When the (110) surface of Ta3Nb4Mn in P4/mmm (9.1 Å film) is calculated with r²SCAN (remark: doubtful: the cells may be in different spin or electronic states, so their differences needn't come from the stated change), the electron work function is 4.59 eV.
We ran LDA on a (1 0 0)-oriented surface of HfAsP in #129 (14.3 Å thick layer) and found that its electron work function is 4.62 eV.
We ran PBEsol on a film, in (10-10) orientation, of CaSr₄Ba₇ (ca. 12 Å thick, in the ordered crystal's own setting, outermost Ba sites occupied by Rb) and found that its electron work function is 2.26 eV.
When a (10-10)-oriented surface of Al₃PdCa₂ in #194 (9.7 Å thick layer) is calculated with r²SCAN, the electron work function is 3.00 eV.
We ran PBEsol on a film, in (001) orientation, of Zn₂Au₂Ni (ca. 11 Å thick, in the ordered crystal's own setting, outermost Zn sites occupied by Li) and found that its electron work function is 3.31 eV.
When a (0001) film of MgAg3Zn3 (about 9 Å thick (on the ordered crystal's own axes)) is calculated with PBEsol, the electron work function is 4.53 eV.
We ran WC on a (1 0 1)-oriented surface of Zn₂Hf₃ in #123 (6.3 Å thick layer) and found that its electron work function is 3.61 eV.
We ran HSE06 on the (10-10) surface of IrRh2NiAl4 in R-3m (4.8 Å film) and found that its electron work function is 4.69 eV.
When a (1 1 0)-oriented surface of GaZn₄Ba₅ in #123 (11.3 Å thick layer) is calculated with PBEsol, the electron work function is 2.51 eV.
We ran LDA on a (1 1 0)-oriented surface of PbCa in #123 (5.0 Å thick layer) and found that its electron work function is 2.96 eV.
We ran PBEsol on a (1 1 0)-oriented surface of Sn₂Au₃Ge₂ in #12 (11.3 Å thick layer) and found that its electron work function is 4.34 eV.
When a (1 0 0)-oriented surface of ZnRh₃Hf₄ in #139 (9.2 Å thick layer) is calculated with r²SCAN, the electron work function is 4.07 eV.
We ran r2SCAN+SOC on a (1 0 0)-oriented surface of Hf₂ScSi₂ in #127 (10.5 Å thick layer) and found that its electron work function is 3.70 eV.
When a (1 0 0)-oriented surface of MnZrGe in #139 (11.3 Å thick layer) is calculated with r2SCAN+rVV10, the electron work function is 4.18 eV.
We ran r²SCAN on a film, in (001) orientation, of BiZnTi (film thickness ca. 14 Å, Miller indices {001} in the underlying tetragonal lattice, As substitution at the outermost Bi positions) and found that its electron work function is 3.99 eV.
When the (110) surface of VRh4Pt4 in I4/mmm (5.8 Å film) is calculated with r²SCAN, the electron work function is 5.15 eV.
When a (1 0 0)-oriented surface of Sn₂Pd₃Au₂ in #12 (9.0 Å thick layer) is calculated with r²SCAN, the electron work function is 4.61 eV.
When a (1 1 0)-oriented surface of AlIn₂Zr₃ in #123 (6.5 Å thick layer) is calculated with r²SCAN, the electron work function is 3.86 eV.
When a (1 1 0)-oriented surface of InCuAgMg in #216 (4.6 Å thick layer) is calculated with r²SCAN, the electron work function is 4.07 eV.
When a (1 0 0)-oriented surface of Ru₂NpSi₂ in #139 (8.2 Å thick layer) is calculated with LDA, the electron work function is 4.62 eV.
When a (1 1 0)-oriented surface of Au₅ScY₄ in #123 (9.9 Å thick layer) is calculated with HSE06, the electron work function is 3.40 eV.
When a film, in (10-10) orientation, of CdO (thickness ~13 Å, Se replacing the outermost O atoms) is calculated with HSE06, the electron work function is 5.28 eV.
When a (10-10)-oriented surface of La₂AsBi in #166 (7.7 Å thick layer) is calculated with HSE06, the electron work function is 3.23 eV.
When a 2D sheet of ReWS₃Se is calculated with r²SCAN (remark: doubtful), the electron work function is 4.62 eV.